| formula | system | theory | remark | initial-state In 1s core-level binding energy shift relative to the In average in the defect-free film [eV] | In 1s BE shift (initial state only, same atom, defective minus pristine) [eV] |
|---|---|---|---|---|---|
| a-InGaZnO4 | In atom (neighbours O at 2.02, 2.10, 2.16, 2.17 and 2.22 Å; nearest metal Ga at 2.92 Å; 2.42 Å from the defect) at an O vacancy (charge +2; the missing O was bonded to 3 In and 1 Ga; nearest metals Ga at 2.1 Å, In at 2.3 Å, In at 2.4 Å, In at 2.5 Å and Zn at 3.1 Å) | DFT (r2SCAN) | not checked against measurements; a learned potential made the glass; includes a lasting rearrangement of the glass; without the cell's charged background, about 0.2 eV higher per unit of positive charge; with the core hole its sign may differ | 0.35 | 0.65 |